a collision-limit estimate on r²SCAN-D4//PBE0-D3(BJ) gives the gas-phase reaction Ta(NMe2) → Ta + NMe2 (remark: not checked against measurements; spin-orbit coupling is treated only roughly) an upper-bound log10 k(p→∞) at 200 °C, with k in s⁻¹ of -18.8, an upper-bound log10 k(p→∞) at 300 °C, with k in s⁻¹ of -12.7 and an upper-bound log10 k(p→∞) at 400 °C, with k in s⁻¹ of -8.4.
DD-r²SCAN predicts that interstitial Hf in monoclinic HfO2 [P21/c] (net spin 1 μB at charge +1 and 0 μB at charge 0, in a metastable form at charge +1) has a configuration-coordinate difference ΔQ between the q = +1 and q = 0 equilibrium geometries of 3.05 amu^½ Å and a max. atomic displacement, +1/0 of 0.14 Å.